DFT results

cubic TaC [Fm-3m], He interstitial defect, helium pressure of 1 bar, provided no compound is formed | PBEsol on rescaled r²SCAN geometries (remark: not checked against measurements) | log₁₀ solubility of He (He/host atomic ratio) at 100 °C -87.2 | log₁₀ solubility of He (He/host atomic ratio) at 400 °C -51.3 | log₁₀ solubility of He (He/host atomic ratio) at 800 °C -34.6